{"formula": "Sc6Ru5", "sg": "Immm", "xc": "r2SCAN", "volume per atom [Å³/atom]": 17.7}
{"formula": "NiRhPt", "sg": "I4mm", "xc": "r2SCAN", "density of states at the Fermi level with spin-orbit coupling [per eV per atom]": 1.07, "cohesive energy with SOC [eV atom⁻¹]": 5.03}